Calculated properties

r²SCAN+rVV10 run on clean NiSi(010) (Pnma setting, b the shortest axis), surface Si atom (bonded to 4 Ni and Si, and to Cl of the adsorbate; 0.1 Å above the adsorbate-free surface's top heavy atom) beside reacted SiMe3Cl (split into C3H9Si (on Si) and Cl (on Si)), coverage 0.89 per nm² (remark: the thin slab distorts; the surface is metastable, as it has a lower form; other products may be lower) finished: shortest bond length Si-Ni = 2.26 Å, longest bond length Si-Ni = 2.43 Å, bond length Si-Si = 2.48 Å, bond length Si-Cl (to the adsorbate) = 2.11 Å